silylated SiO$_{2}$ (α-cristobalite, (101) face) with 2.4 –OSi(CH₃)₃ and 2.4 residual OH per nm², C atom (in a molecule with no bond to the surface; bonded to 2 H, N and C; one of 4 alike) of intact adsorbed Zr(NEtMe)4, coverage 0.61 per nm² | PBEsol ΔSCF on r2SCAN+rVV10 geometries (remark: its lab check passed, but had no case like this; one of several forms of this termination) | binding energy E$_{b}$ of the carbon 1s level with respect to the vacuum level of the surface without adsorbates (calibrated to one measured line): 290.16 eV
fluorinated monoclinic HfO2(001), with 7.6 bridging F per nm², C atom (bonded to H and 3 F) of intact adsorbed CHF3, coverage 0.95 per nm² | HSE06 ΔSCF on r2SCAN+rVV10 geometries (remark: its lab check passed, but had no case like this; one of several forms of this termination; the surface is metastable, as it has a lower form; less sure, as electrons probably drifted into a level that the hole pulls down) | binding energy E$_{b}$ of the carbon 1s level with respect to the vacuum level of the surface without adsorbates (calibrated to one measured line): 298.48 eV